First-principles data

lone Zr in HfO2, 3.25 nm on 1.4 nm of SiO2 with a dipole of +0.4 V / HSE06 trap levels in multiphonon rate equations with Poisson's equation / log10 of the threshold voltage shift in mV -0.693